First-principles data

r²SCAN gives a B interstitial defect in Ca4La6IrPd39Al10 in Pmmm an E_b of one added B atom of 3.22 eV and a partial atomic volume of a single added B atom of 6.1 Å^3.
r²SCAN gives a B interstitial defect in Na3Pd12Ag in Im-3m an E_b of one added B atom of 1.92 eV and a partial atomic volume of a single added B atom of 9.8 Å^3.
r²SCAN gives a B interstitial defect in L12 Pd3Au in Pm-3m (remark: in a cell of 16 atoms) an E_b of one added B atom of 1.45 eV and a partial atomic volume of a single added B atom of 7.2 Å^3.
r²SCAN gives a B interstitial defect in Y2RhPt5 in P-3m1 an E_b of one added B atom of 3.13 eV, a partial atomic volume of a single added B atom of 5.6 Å^3 and a ΔM_tot of the cell on adding one B atom of -1.75 μ_B.
r²SCAN gives a B interstitial defect in Y8Rh3Pd21 in P-6m2 an E_b of one added B atom of 2.04 eV, a partial atomic volume of a single added B atom of 6.8 Å^3 and a ΔM_tot of the cell on adding one B atom of 3.11 μ_B.
r²SCAN gives interstitial B in VNi5Zn2 in I4/mmm (remark: in a cell of 16 atoms) an E_b of one added B atom of -0.45 eV and a partial atomic volume of a single added B atom of 9.3 Å^3.
r²SCAN gives a B interstitial defect in CaYPd6 in Fm-3m an E_b of one added B atom of 2.12 eV, a partial atomic volume of a single added B atom of 5.4 Å^3 and a ΔM_tot of the cell on adding one B atom of 0.00 μ_B.
r²SCAN gives a B interstitial defect in alpha-diplatinum silicide an E_b of one added B atom of -2.62 eV, a partial atomic volume of a single added B atom of 19.0 Å^3 and a ΔM_tot of the cell on adding one B atom of 0.00 μ_B.
r²SCAN gives a B interstitial defect in Y8Ru3Pt21 in Fm-3m an E_b of one added B atom of 3.01 eV, a partial atomic volume of a single added B atom of 2.5 Å^3 and a ΔM_tot of the cell on adding one B atom of -2.88 μ_B.
r²SCAN gives a B interstitial defect in CaPd4Al in P6/mmm an E_b of one added B atom of -0.87 eV, a partial atomic volume of a single added B atom of 14.2 Å^3 and a ΔM_tot of the cell on adding one B atom of 0.00 μ_B.